formula & symmetry & method & result \\
\hline
Zr2AgAs4 & P-4m2 & PBEsol & formation energy from the elements -0.71 eV/atom \\
InPdSr & P$\bar{6}$m2, no. 187 & PBEsol & compression modulus 49 GPa \\